GGA-PBEsol predicts that the (11-20) rhombohedral Zn2CdMgTe4 surface [R3m] (6.6 Å thick layer) has an ionization potential of 5.34 eV.